Calculated properties

PdTe2 in Pa-3, at 1 GPa / HSEsol / calculated Eg 0.00 eV; vs measured: PdTe2 (C6, P-3m1) at ambient pressure: band gap 0 eV (a metal, no gap)
TiSi2O6 in C2, No. 5, biaxially strained by +1.5% in the (001) plane, cell otherwise fixed / DFT (PBE) / calculated Eg 4.06 eV
Ca2InVO6 in P4/mmm, No. 123 / HSE03 / calculated Eg 0.00 eV
Ca4Nb2O9 in P-3m1, No. 164 / SCAN / calculated Eg 3.50 eV
CsSnClIBr in P4/mmm, No. 123 / r2SCAN meta-GGA / calculated Eg 0.40 eV
ZrTaNb2N4 in Pmm2, -2% biaxial strain in the (001) plane / DFT (PBE) / calculated Eg 0.00 eV
GeSi7 in Cm, No. 8, at 1 GPa / BLYP / calculated Eg 0.75 eV
Pb2TiSnO6 in P4/mmm, No. 123 / HSE06 hybrid DFT / calculated Eg 3.08 eV